First-principles data

Formula  Symmetry  System  Method  Theoretical band-gap energy [eV]
orthorhombic C₂Ge₃Si₃  Pmm2  under an applied pressure of 4.5 GPa  LDA  0.00